First-principles data

When the reaction O-H* + Ru(C6H6)(chd) → O-Ru(C6H6)(chd·H)* (Ru(C6H6)(chd) = (benzene)(1,3-cyclohexadiene)ruthenium) at a full inhibitor layer of (dimethylamino)trimethylsilane (bound by SiMe3(NMe2) + H* → SiC3H9* + C2H7N; 2.8 per nm²), less one molecule per cell, on amorphous SiO2 with 4.1 OH/nm² (1.45 nm² cell) is calculated with r2SCAN+rVV10 (remark: an unconfirmed saddle; one patch of a glass that a learned potential made; the slab has a lower form), the reacting H-C distance at the transition state is 1.12 Å, the reacting Ru-O distance at the transition state is 2.95 Å, the reacting O-H distance at the transition state is 2.47 Å and the reacting Ru-C distance at the transition state is 2.60 Å.